[PBEsol+D3(BJ)] Si2H2Cl4 in P2_1/c, monoclinic, at p = 1 GPa: calculated smallest direct gap = 4.416 eV